* Zr₆NiGa₂ (P-62m, #189): r2SCAN first-neighbor distance r(Zr–Ni) 2.60 Å, first-neighbor distance r(Zr–Ga) 2.92 Å
* Au5Zn6 (Immm): r2SCAN first-neighbor distance r(Au–Zn) 2.62 Å
* Y₃RhPt₂ (Cmmm, #65): r2SCAN first-neighbor distance r(Y–Rh) 2.95 Å, first-neighbor distance r(Y–Pt) 2.99 Å
* RbLiNbCl6 (P-31c): r2SCAN+rVV10 first-neighbor distance r(Nb–Cl) 2.43 Å, first-neighbor distance r(Li–Cl) 2.52 Å, first-neighbor distance r(Rb–Cl) 3.24 Å
* Ta6O (C2/m): r2SCAN first-neighbor distance r(Ta–O) 2.06 Å
* Rb₂K₃AgBr₆ (C2/m, #12): r2SCAN+rVV10 first-neighbor distance r(Ag–Br) 2.85 Å, first-neighbor distance r(K–Br) 3.18 Å, first-neighbor distance r(Rb–Br) 3.33 Å
* Sr₃Mg₃Ga₈ (Immm, #71): r2SCAN distance between nearest gallium atoms 2.66 Å, first-neighbor distance r(Mg–Ga) 2.78 Å, distance between nearest magnesium atoms 3.06 Å, first-neighbor distance r(Sr–Ga) 3.20 Å
* YHfZr₂P₄ (P2/m, #10): r2SCAN first-neighbor distance r(Zr–P) 2.63 Å, first-neighbor distance r(Hf–P) 2.66 Å, first-neighbor distance r(Y–P) 2.73 Å
* Hf2CuBi3 (P-4m2): r2SCAN first-neighbor distance r(Cu–Bi) 2.85 Å, first-neighbor distance r(Hf–Bi) 3.01 Å
* RbKPuF₆ (P-31c, #163): r2SCAN+U first-neighbor distance r(Pu–F) 2.16 Å, first-neighbor distance r(K–F) 2.66 Å, first-neighbor distance r(Rb–F) 2.83 Å
* Cs₂TlCrI₆ (Fm-3m, #225): r2SCAN+U+rVV10 first-neighbor distance r(Cr–I) 2.75 Å, first-neighbor distance r(Tl–I) 3.23 Å, first-neighbor distance r(Cs–I) 4.24 Å
* Ca₂Cu₄AlGe₃ (P-4m2, #115): r2SCAN first-neighbor distance r(Cu–Ge) 2.41 Å, first-neighbor distance r(Cu–Al) 2.48 Å, first-neighbor distance r(Ca–Ge) 3.09 Å
* V₆MnFe₅ (Immm, #71): r2SCAN first-neighbor distance r(V–Fe) 2.55 Å, first-neighbor distance r(V–Mn) 2.56 Å
* Cu₂NbGe (P4/mmm, #123): r2SCAN distance between nearest copper atoms 2.65 Å, first-neighbor distance r(Nb–Ge) 2.65 Å
* MnPdPt₂ (P4/mmm, #123): r2SCAN first-neighbor distance r(Mn–Pd) 2.76 Å, distance between nearest platinum atoms 2.76 Å
* TlNbO₃ (R-3, #148): r2SCAN+rVV10 first-neighbor distance r(Nb–O) 1.91 Å, first-neighbor distance r(Tl–O) 2.58 Å